DFT results

amorphous InGaZnO4 (cooled at 3 K/ps), Zn atom (neighbours O at 1.97, 2.02, 2.04 and 2.06 Å; nearest metal Zn at 2.80 Å; 4.6 Å from the defect) at an O vacancy (charge +1; the missing O was bonded to 1 Ga and 3 Zn; nearest metals Ga at 1.8 Å, Zn at 2.1 Å, Zn at 2.9 Å, Zn at 3.1 Å and Ga at 3.3 Å); LAK on r2SCAN geometries (remark: a learned potential made the glass; it may ionize in a larger cell; this form is never the stable one in HSE06); spin-up minus spin-down s-electron count in the atomic PAW sphere: 0.003 electrons; on-site p spin magnetisation within the PAW radius: 0.002 electrons; on-site d spin population (PAW sphere): 0.002 electrons